Computed values

Compound; Space group; Method; Result; experimental value
CaMg5O6; C2/m; HSE06; computed Eg^dir 6.21 eV; -
ZrNF; P21/c, monoclinic; HSE06; "computed Eg^dir 3.76 eV; computed Eg (with SOC) 3.29 eV"; -
K2HgSnTe4; I-42m, tetragonal; HSE06; "computed Eg^dir 1.46 eV; computed Eg (with SOC) 1.03 eV"; -
Cs2AlHF4; Pnma, orthorhombic; HSE06; computed Eg^dir 7.05 eV; -
HgZnSi2As4; I-4; HSE06; "computed Eg^dir 1.43 eV; computed Eg (with SOC) 1.32 eV"; -
ScSb3Se6; P21/m, monoclinic; r²SCAN+rVV10; computed Eg^dir 0.54 eV; -
Bi3InO6; Cmc21, orthorhombic; HSE06; computed Eg^dir 3.21 eV; -
Ag2B2SeS3; C2; HSE06; "computed Eg^dir 2.90 eV; computed Eg (with SOC) 2.72 eV"; -
ZnIn2SnP4; I-4, tetragonal; HSE06; "computed Eg^dir 1.46 eV; computed Eg (with SOC) 1.43 eV; mass density 4.61 g cm⁻³; decomposition energy (negative if stable) 4 meV/atom"; -
In5As3Se3; Cm, monoclinic; HSE06; "computed Eg^dir 1.07 eV; mass density 5.32 g cm⁻³; decomposition energy (negative if stable) 6 meV/atom"; -
BaAg2Hg2O4; P4/nbm; HSE06; computed Eg^dir 2.46 eV; -
GdBiS3; R3c, rhombohedral; HSE06; computed Eg^dir 2.41 eV; -
Cu2ZnO4; I41/amd, tetragonal; HSE06; computed Eg^dir 2.39 eV; -
Ca2GeS4; Pnma; HSE06; "computed Eg^dir 3.75 eV; mass density 2.60 g cm⁻³; decomposition energy (negative if stable) -33 meV/atom"; density 2.58 g/cm³ (orthorhombic)
Li3LuCl6; C2; HSE06; "computed Eg^dir 6.91 eV; computed Eg (with SOC) 6.80 eV"; -
LaSb3O9; Cmcm; HSE06; "computed Eg^dir 3.60 eV; mass density 6.29 g cm⁻³; decomposition energy (negative if stable) -62 meV/atom"; -